Q: What does HSE06 give for a neutral strontium monovacancy (site 2 of 2) in Sr3HfFe2O9 (P-3m1, trigonal) (supercell size: 45 atoms)?
A: The calculated largest eigenvalue gap in the neighborhood of the Fermi level is 0.234 eV, the calculated energy separation between the highest filled and lowest empty states is 0.234 eV, the total magnetic moment per cell is 22 Bohr magnetons and the maximum site-projected spin moment is 3.923 Bohr magnetons.

Task: estimate the LDA result for yttrium on the scandium site in Sc2ZnAl (P4/mmm, tetragonal) (with 25% yttrium).
Answer: density of states N(E) averaged over approximately E_F ± 0.4 eV 0.623 states/eV per atom

Q: What does WC give for Fe2Rh8PtAuGa4 (I4/mmm, tetragonal)?
A: The density of states N(E) averaged over approximately E_F ± 0.4 eV is 0.802 states/eV per atom, the spin polarisation of the electronic states near the Fermi level is 7.48 % and the maximum site-projected spin moment is 3.020 Bohr magnetons.

Q: What does HSE06 give for NbNiGe (Pnma, orthorhombic)?
A: The formation energy per atom is -0.59 eV/atom.

Q: What does r2SCAN give for the (110) face of half-Heusler HfRhAs (F-43m, cubic) (8.5 Å thick layer)?
A: The surface energy per unit area is 1.84 J m⁻².

Task: estimate the r2SCAN result for a neutral scandium antisite on the yttrium site (site 1 of 2) in Y2Sc2In3N7 (R3m, rhombohedral) (supercell size: 42 atoms, reference: pure elements).
Answer: energy of formation -0.37 eV

Q: What does LDA give for the (100) surface of InAl8 (I4/mmm) (17.6 Å film)?
A: The density of states N(E) averaged over approximately E_F ± 0.2 eV is 0.411 states/eV per atom.

Q: What does HSE06 give for a neutral boron monovacancy in Nb3Ru5B2 (P4/mbm, tetragonal) (supercell size: 40 atoms, reference: pure elements) (remark: doubtful: it includes the strain energy of another functional's geometry)?
A: The energy of formation is 2.34 eV.